First-principles data

Calculations on CaMgNbN3 (#5) with SevenNet-0 (machine-learned potential) (remark: doubtful: the cell and its end members may not have kept one structure) yield an energy of mixing ΔE_mix (reference states: Ca2NbN3 and Mg2NbN3, both in space group C2/c) of 56.52 meV atom⁻¹.